Computed values

* cubic SrTiO$_3$ (space group Pm$\bar{3}$m, cubic), $\mathrm{Pt_{i}}$ defect: r²SCAN with HSE06 band edges (remark: a lower state may be missing; spin-orbit coupling matters here, and is left out; less sure for a partly filled d or f shell; a charge may not be stable; the host's gap is unsure) charge-state transition level (3+/4+) referenced to the VBM 0.57 eV, charge-state transition level (3+/4+) under the CBM 2.76 eV, charge-state transition level (2+/3+) referenced to the VBM 0.64 eV, charge-state transition level (2+/3+) under the CBM 2.69 eV
* cubic hafnium nitride HfN (space group Fm$\bar{3}$m, cubic), $\mathrm{Sn_{Hf}}$ defect: RPBE on r²SCAN geometries (remark: not checked against measurements) dissolution energy of Sn with elemental bulk Sn and Hf as reference states 6.10 eV